Relaxed structures from a DFT study of the aqueous cleavage of the Si-O bond of Si(OSiH3)(OH)2-OH (a cluster model of SiO2) by F⁻ with NH4⁺; 3 further explicit waters, its parts already together

They can include metastable forms and fragments. Learned potentials proposed many of the starting structures.

The reactants' complex (1 F, 16 H, 1 N, 7 O and 2 Si atoms, singlet), relaxed in B3LYP-D4 in a continuum of water:
27
pbc="F F F"
O -1.27 -0.638 -0.501
Si -1.22 0.82 0.24
O 0.304 1.163 0.741
O -1.66 2.017 -0.769
Si -1.575 2.681 -2.27
O -2.301 0.814 1.46
F 1.081 -0.519 2.468
N 1.424 -2.532 0.815
O -1.326 -0.742 3.448
O 2.157 1.159 -1.309
O 1.068 -1.288 -1.737
H -0.48 -0.909 -1.031
H 0.68 0.534 1.44
H -2.013 1.696 -3.288
H -0.18 3.097 -2.56
H -2.466 3.863 -2.299
H 1.303 -1.735 1.511
H 2.328 -2.992 0.96
H 0.678 -3.223 0.948
H 1.372 -2.16 -0.156
H -2.06 0.23 2.229
H -1.604 -1.668 3.383
H -0.377 -0.729 3.141
H 1.539 1.278 -0.55
H 1.916 1.856 -1.939
H 1.541 -0.417 -1.745
H 1.139 -1.655 -2.631

The products' complex (1 F, 16 H, 1 N, 7 O and 2 Si atoms, singlet), relaxed in B3LYP-D4 in a continuum of water:
27
pbc="F F F"
O 0.734 0.637 0.22
Si -0.486 1.128 1.105
O -0.949 0.098 2.284
O -1.79 1.582 0.227
Si -2.906 1.211 -0.916
O -0.308 -2.462 1.793
F -0.104 2.494 1.9
N 2.921 2.024 -0.245
O 2.178 -1.483 1.019
O 0.17 -0.866 -1.905
O -1.511 -2.649 -0.696
H 2.004 1.476 -0.054
H -0.741 -0.869 2.15
H -4.004 2.203 -0.829
H -2.294 1.269 -2.266
H -3.448 -0.152 -0.687
H -0.765 -2.597 0.928
H 3.516 1.499 -0.896
H 2.71 2.94 -0.654
H 3.436 2.165 0.632
H 0.628 -2.28 1.543
H 2.523 -1.893 0.212
H 1.677 -0.68 0.707
H -0.228 -0.305 -2.586
H 0.388 -0.252 -1.147
H -0.958 -1.988 -1.188
H -2.394 -2.251 -0.652

An intermediate (1 F, 16 H, 1 N, 7 O and 2 Si atoms, singlet), relaxed in B3LYP-D4 in a continuum of water:
27
pbc="F F F"
O 1.418 1.759 -1.991
Si -0.046 1.109 -1.485
O -1.3 2.092 -0.917
O 0.53 0.882 0.116
Si 1.867 1.23 0.967
O -0.338 -0.565 -1.61
F -0.678 1.294 -3.116
N -1.659 -1.312 0.811
O -2.466 1.351 1.437
O 0.729 -2.347 1.978
O 1.608 -2.248 -0.62
H 1.428 2.012 -2.926
H -1.91 2.385 -1.609
H 3.065 0.498 0.471
H 2.187 2.684 0.954
H 1.642 0.827 2.38
H -1.979 -0.391 1.184
H -1.281 -1.158 -0.145
H -2.443 -1.97 0.782
H -0.888 -1.703 1.394
H -0.711 -0.833 -2.463
H -1.982 1.763 2.168
H -2.034 1.698 0.616
H 1.134 -2.368 1.074
H 0.707 -3.271 2.267
H 2.456 -1.788 -0.713
H 0.941 -1.63 -1.003

An intermediate (1 F, 16 H, 1 N, 7 O and 2 Si atoms, singlet), relaxed in B3LYP-D4 in a continuum of water:
27
pbc="F F F"
O 0.911 0.829 -1.648
Si -0.681 0.558 -1.3
O -1.376 -0.959 -1.521
O -1.56 1.779 -0.604
Si -2.703 2.074 0.529
O -0.277 -0.038 0.446
F -1.137 1.042 -2.869
N 0.85 1.738 1.93
O 2.952 -0.082 -0.007
O 0.094 -3.297 -1.421
O 1.339 -2.208 0.7
H 1.6 0.546 -1.004
H -1.801 -1.04 -2.389
H -2.083 2.489 1.811
H -3.569 3.176 0.044
H -3.537 0.869 0.766
H 0.253 -0.87 0.555
H 0.191 0.697 1.076
H 1.734 1.401 2.32
H 0.265 2.035 2.714
H 1.066 2.576 1.384
H 2.524 -0.919 0.282
H 3.692 -0.358 -0.569
H -0.506 -4.038 -1.247
H -0.486 -2.5 -1.472
H 0.95 -2.769 -0.022
H 1.296 -2.732 1.514
